Compound	Space group	System	experimental value	Theory	Remark	Result
CoNiCu	P3m1	-	-	DFT-PBE	-	volume 11.3 Å³ per atom
cubic PtIn<sub>6</sub>Ge<sub>2</sub>O<sub>9</sub>	Fm-3m, cubic	(001) biaxial strain, ε = +1%	-	HSE06@PBE	-	calculated minimum vertical band gap 2.270 eV
TiSSe	-	sheet	-	DFT-PBEsol	doubtful	density of electronic states g(E) within roughly 0.2 eV on either side of the Fermi level 0.180 states/eV per atom
orthorhombic AlGaMgO<sub>4</sub>	Imma, orthorhombic	-	-	DFT-PBE	-	a 5.832 angstrom; b-axis length 5.913 angstrom; c 8.333 angstrom; density 4.277 g/cm³; ⟨d<sub>NN</sub>⟩ 1.957 angstrom; shortest Al–X distance (X in the first shell) 1.937 angstrom
triclinic Ge<sub>3</sub>Se<sub>2</sub>S<sub>4</sub>	P-1, triclinic	-	-	PET-OMAD-S+D3(BJ) (machine-learned potential)	-	enthalpy of formation -0.35 eV/atom
tetragonal Zn<sub>2</sub>STe	P-4m2, tetragonal	-	ZnS0.5Te0.5 (alloy): band gap = 2.36 eV	GW (G0W0@LDA)	-	calculated electronic band gap 1.68 eV
rhombohedral Li<sub>5</sub>NCl<sub>2</sub>	R-3m, rhombohedral	-	-	DFT-PBEsol	-	volume 13.3 Å³ per atom
orthorhombic Ti<sub>2</sub>HfPb<sub>3</sub>O<sub>9</sub>	Cmmm, orthorhombic	at 4 GPa	-	DFT-r2SCAN	-	volume 12.6 Å³ per atom
orthorhombic NiPtSi<sub>2</sub>	Pmc2<sub>1</sub>, orthorhombic	-1.2% uniaxial deformation along [010]	-	DFT-PBEsol	-	a 3.472 angstrom; b-axis length 5.707 angstrom; c 5.357 angstrom; density 9.695 g/cm³; ⟨d<sub>NN</sub>⟩ 2.312 angstrom; shortest Ni–X distance (X in the first shell) 2.286 angstrom
HgZn5Te6	Pm	-	-	PBEsol+D3(BJ)	-	electron band mass 0.06 mₑ
monoclinic SnGe<sub>7</sub>S<sub>2</sub>Se<sub>6</sub>	Pm, monoclinic	-	-	GLLB-SC	-	m<sub>h</sub>* (harmonic average over directions) 0.538 mₑ
Li3Mg3Ag2	Amm2	-	-	PBE+D4	-	density of electronic states g(E) within roughly 0.2 eV on either side of the Fermi level 0.331 states/eV per atom